Computed values

CH<sub>3</sub>CH(CH<sub>3</sub>)OH(ads) → CH<sub>3</sub>CH(CH<sub>2</sub>)OH(ads) + H(ads) on Rh(111) with 1.3 nm⁻² of preadsorbed hexafluoroacetylacetonate, 1.57 nm² cell, hfac: hexafluoroacetylacetonate by harmonic transition-state theory on rev-vdW-DF2 (remark: this method missed its lab check on clean surfaces' barriers; may be too fast, as any rise to the separated fragments isn't counted) => log10(k<sub>1</sub>/s⁻¹), forward step, T = 200 °C 7.9, log10(k<sub>1</sub>/s⁻¹), forward step, T = 300 °C 8.7, log10(k<sub>1</sub>/s⁻¹), forward step, T = 400 °C 9.4